ordered Ge0.5Si0.5O2 (P21212, no. 18), +2.4% biaxial strain in the (100) plane by GW (G0W0 from PBE) -> calculated E_gap 4.9 eV
indium gold oxide (InAuO) (Cmme, no. 67), -1% biaxial strain in the (100) plane by PBE -> average DOS within approximately ±0.2 eV of the Fermi level 0.086 states/eV per atom
molybdenum gallium arsenide (Mo6GaAs) (Pm-3, no. 200) by AM05 (remark: doubtful: it includes the strain energy of another functional's geometry) -> E_form -0.1 eV per atom
IrRhCo2 intermetallic (Cm, no. 8) by PET-OMat-S (machine-learned potential) -> volume per atom 13 Å3/atom
TiNbRu4Al2 (P4/mmm), -2% biaxial strain in the (001) plane by vdW-DF -> volume per atom 15 Å3/atom
Pd5InAs (P4/mmm) by LAK -> average DOS within approximately ±0.2 eV of the Fermi level 0.158 states/eV per atom
CaSrHf2O6 (P4/mmm) by PBEsol (remark: doubtful) -> hole effective mass (harmonic mean over directions) 1.227 mₑ
Ni2PdCoSi2Ge2 (Pm, no. 6), on the lattice of PtPdNi2Si2Ge2 by PBEsol -> average DOS within approximately ±0.2 eV of the Fermi level 0.334 states/eV per atom
gallium aluminum phosphide (GaAl2P3) (P3m1, no. 156) by PBE -> effective mass of electrons 0.35 mₑ
BiVS4 (P-6m2), +2.4% uniaxial strain along [1-100], other dimensions held by LDA -> total magnetic moment per atom 0.1 μ_B/atom
PbB2SiO6 (R-3, no. 148), on the lattice of PbB2GeO6 by HSE06@PBE -> calculated E_gap 5.8 eV
cubic aluminum antimonide by PBE0 -> calculated E_gap 2.5 eV [measured: band gap 1.6 eV (300 K)]
ordered Mg0.5Zn0.5O (P3m1, no. 156), P3m1 order with 33% unlike pairs by LDA (remark: doubtful: it includes the strain energy of another functional's geometry) -> E_form -2.2 eV per atom
vanadium diselenide, freestanding sheet, +0.5% biaxial strain in its plane by PBEsol (remark: not the ground state; doubtful) -> total magnetic moment per atom 0.1 μ_B/atom
Ta3PtSi4 (Pm) by PBEsol -> average DOS within approximately ±0.2 eV of the Fermi level 0.501 states/eV per atom
19H-silicon carbide by r2SCAN -> lattice constant a 3.077 Å, c lattice constant 47.87 Å, mass per unit volume 3.223 g/cm3, mean nearest-neighbour (NN) spacing 1.884 Å, closest interatomic contact involving silicon 1.883 Å [measured: a = 3.079, c = 47.85 Å (19H); SiC (phase not stated): density 3.2 g/cm³ (fiber)]